Simulation summary

We ran DFT (r2SCAN) on an O interstitial (O_{i}) in niobium disilicide (P6222) (ground-state site, O–Si coordination number 2, oxygen uptake from H2O with H2 evolution) (remark: not checked against measurements) and found that its dissolution energy neglecting zero-point vibrations is 2.08 eV and its solution energy E_sol including zero-point energy is 1.87 eV.

When one impact of a neutral 25 eV He atom on clean (110) surface of molybdenum (incident perpendicular to a 0 K slab, targeted 0.1 Å from the uppermost Mo atom, undeflected path passing 0.10 Å from a top Mo atom and 1.47 Å from one 2.1 Å below the top, depths positive below and negative above the uppermost host atom) is calculated with r²SCAN molecular dynamics (remark: one trajectory, not a mean), the kinetic energy of the substrate at t = 11.8 fs is 3.53 eV, the kinetic energy of the substrate at t = 13.8 fs is 3.47 eV, the kinetic energy of the substrate at t = 15.9 fs is 3.38 eV, the kinetic energy of the substrate at t = 57.6 fs is 1.47 eV and the kinetic energy of the substrate at t = 99.6 fs is 1.22 eV.

We ran HSE06 on r²SCAN geometries on an O atom (bonded to 2 In and 2 Zn; 2.93 Å from the defect) at an O vacancy (charge +2; the missing O was bonded to 1 In and 3 Zn; nearest metals Zn at 2.1 Å, Zn at 2.3 Å, In at 2.6 Å, Zn at 2.9 Å and Zn at 2.9 Å) in a-In-Zn-O (cation ratio In:Zn = 1:2) (remark: such values missed their lab check; a learned potential made the glass) and found that its NQCC C_Q for ¹⁷O is -3.30 MHz.

We ran LAK on r²SCAN geometries on a Zn atom (bonded to 4 O; 3.67 Å from the defect) at an O vacancy (charge 0; the missing O was bonded to 4 Zn; nearest metals Zn at 1.4 Å, Zn at 1.4 Å, Zn at 1.7 Å, Zn at 3.1 Å and Zn at 3.4 Å) in a-Ga-Zn-O (cation ratio Ga:Zn = 1:2) (remark: such values missed their lab check; a learned potential made the glass) and found that its C_Q(⁶⁷Zn) is 18.4 MHz.